polar o-HfO<sub>2</sub> with 6.25% of the cations replaced by Sc and 1.56% of the O sites left vacant as compensation ((001)-oriented film at 0% epitaxial strain, biaxial, one Hf<sub>30</sub>Sc<sub>2</sub>O<sub>63</sub> special quasirandom structure, uniform switching through the Pbcm phase, oxygen ions passing through the cation planes) was studied in GGA-PBEsol (remark: not checked against measurements), where its polarisation switching barrier equals 167.8 meV per formula unit, its energy offset of the reversed-polarization state from the starting state, without dopant migration equals 1.8 meV per formula unit and its switched charge density along c divided by two (P<sub>s</sub>) equals 67.2 μC/cm2.

Within r2SCAN+rVV10, Pca21 Hf<sub>0.5</sub>Zr<sub>0.5</sub>O<sub>2</sub> with S replacing 1.56% of the anions (unstressed, one Hf<sub>16</sub>Zr<sub>16</sub>O<sub>63</sub>S SQS, uniform polarization inversion, polar → tetragonal → reversed polar) (remark: not checked against measurements) is found to have a polarisation switching barrier of 73.1 meV per formula unit, an energy offset of the reversed-polarization state from the starting state, without dopant migration of 1.8 meV per formula unit and a switched charge density along c divided by two (P<sub>s</sub>) of 55.9 μC/cm2.

Li-Al co-doped wurtzite ZnO with 16.7% Li and 16.7% Al on the cation sites (zero stress, one Zn<sub>32</sub>Li<sub>8</sub>Al<sub>8</sub>O<sub>48</sub> SQS supercell, coherent switching path through the planar layered-hexagonal structure) was studied in HSE06 on r2SCAN+rVV10 geometries (remark: not checked against measurements), where its polarisation switching barrier equals 84.4 meV per formula unit.

Within GGA-PBEsol, Sn-substituted wurtzite ZnO (cation-site fraction 4.17%) with compensating cation vacancies (cation-site fraction 4.17%) (zero stress, one Zn<sub>44</sub>Sn<sub>2</sub>O<sub>48</sub> SQS supercell, coherent switching path through the planar layered-hexagonal structure) (remark: not checked against measurements) is found to have a polarisation switching barrier of 71.8 meV per formula unit, an energy offset of the reversed-polarization state from the starting state, without dopant migration of 1.8 meV per formula unit and a switched charge density along c divided by two (P<sub>s</sub>) of 75.0 μC/cm2.

polar o-HfO<sub>2</sub> with 3.12% of the cations replaced by Sr and 1.56% of the O sites left vacant as compensation ((001)-oriented film at +2% epitaxial strain, biaxial, one Hf<sub>31</sub>SrO<sub>63</sub> special quasirandom structure, uniform switching in which polar layers become spacers and vice versa) was studied in DFT-LDA (remark: not checked against measurements), where its polarisation switching barrier equals 26.7 meV per formula unit, its energy offset of the reversed-polarization state from the starting state, without dopant migration equals 15.8 meV per formula unit and its switched charge density along c divided by two (P<sub>s</sub>) equals 46.5 μC/cm2.

Within HSE06 on r2SCAN+rVV10 geometries, polar orthorhombic (Pca21) ZrO<sub>2</sub> with Ba on 3.12% of the cation sites and Nb on 6.25% of the cation sites (zero stress, single Zr<sub>29</sub>Nb<sub>2</sub>BaO<sub>64</sub> SQS, lowest-energy unconstrained switching path found, 32 f.u. reversed) (remark: not checked against measurements) is found to have a polarisation switching barrier of 24.4 meV per formula unit.

polar orthorhombic (Pca21) ZrO<sub>2</sub> with Ce on 12.5% of the cation sites ((001)-oriented film at +2% epitaxial strain, biaxial, one Zr<sub>28</sub>Ce<sub>4</sub>O<sub>64</sub> special quasirandom structure, uniform switching through the Pbcm phase, oxygen ions passing through the cation planes) was studied in r2SCAN meta-GGA (remark: not checked against measurements), where its polarisation switching barrier equals 156.9 meV per formula unit, its energy offset of the reversed-polarization state from the starting state, without dopant migration equals -0.2 meV per formula unit and its switched charge density along c divided by two (P<sub>s</sub>) equals 76.0 μC/cm2.

polar orthorhombic (Pca21) HfO2 with La on 12.5% of the cation sites and compensating vacancies on 3.12% of the O sites, with the dopants filling adjacent cation planes in turn, normal to the polar phase's a axis (stress-free, Hf28La4O62 cell, uniform polarization reversal with oxygen crossing the cation planes, through Pbcm) was studied in DFT-LDA (remark: not checked against measurements; includes an atom's hop to another site), where its polarisation switching barrier equals 171.6 meV per formula unit, its energy offset of the reversed-polarization state from the starting state, without dopant migration equals 0.0 meV per formula unit and its switched charge density along c divided by two (P<sub>s</sub>) equals 62.9 μC/cm2.

polar o-ZrO<sub>2</sub> with 6.25% of the cations replaced by Lu and 1.56% of the O sites left vacant as compensation ((111) film under 0% biaxial strain, one quasirandom Zr<sub>30</sub>Lu<sub>2</sub>O<sub>63</sub> supercell, lowest of the unconstrained polarization-reversal paths found, 32 f.u. reversed) was studied in GGA-PBEsol (remark: not checked against measurements), where its polarisation switching barrier equals 27.9 meV per formula unit.

polar o-Hf<sub>0.75</sub>Zr<sub>0.25</sub>O<sub>2</sub> with 12.5% of the cations replaced by Sc and 3.12% of the O sites left vacant as compensation (zero stress, single Hf<sub>21</sub>Zr<sub>7</sub>Sc<sub>4</sub>O<sub>62</sub> SQS, lowest-energy unconstrained switching path found, 32 f.u. reversed) was studied in r2SCAN+rVV10 (remark: not checked against measurements), where its polarisation switching barrier equals 24.0 meV per formula unit.

Within DFT-LDA, polar o-Hf<sub>0.5</sub>Zr<sub>0.5</sub>O<sub>2</sub> with 3.12% of the cations replaced by Sr and 1.56% of the O sites left vacant as compensation ((111)-oriented film at -2% epitaxial strain, biaxial, one Zr<sub>16</sub>Hf<sub>15</sub>SrO<sub>63</sub> special quasirandom structure, uniform switching in which polar layers become spacers and vice versa) (remark: not checked against measurements) is found to have a polarisation switching barrier of 46.0 meV per formula unit, an energy offset of the reversed-polarization state from the starting state, without dopant migration of 34.0 meV per formula unit and a switched charge density along c divided by two (P<sub>s</sub>) of 53.5 μC/cm2.

wurtzite ZnS with Cd on 8.33% of the cation sites (stress-free, one quasi-random Zn44Cd4S48 cell, uniform polarization reversal through the layered hexagonal structure) was studied in r2SCAN+rVV10 (remark: not checked against measurements), where its polarisation switching barrier equals 333.6 meV per formula unit, its energy offset of the reversed-polarization state from the starting state, without dopant migration equals 0.0 meV per formula unit and its switched charge density along c divided by two (P<sub>s</sub>) equals 63.1 μC/cm2.